Calculated properties

PET-OMat-S (machine-learned potential) gives YAsSb (P4/nmm) an elastic modulus C11 of 120.4 GPa, an elastic modulus C12 of 75.72 GPa, an elastic modulus C13 of 30.14 GPa, an elastic modulus C33 of 106.3 GPa, an elastic modulus C44 of -6.27 GPa and a highest zone-center phonon frequency of the computed cell of 162.0 cm^-1. DFT-PBEsol gives KIBr2 (R-3m) an elastic modulus C11 of 8.14 GPa, an elastic modulus C12 of 6.72 GPa, an elastic modulus C13 of 8.52 GPa, an elastic modulus C33 of 21.78 GPa and an elastic modulus C44 of 0.17 GPa. PET-OMAD-S (machine-learned potential) gives Cs2TlScCl6 (P4/mmm) an elastic modulus C11 of 43.22 GPa, an elastic modulus C12 of 6.79 GPa, an elastic modulus C13 of 3.39 GPa, an elastic modulus C33 of 32.92 GPa and an elastic modulus C44 of -0.75 GPa. DFT-PBEsol gives VIr3Ga2 (P4/mmm) (pressure: 5 GPa) (remark: doubtful) an elastic modulus C11 of 502.2 GPa.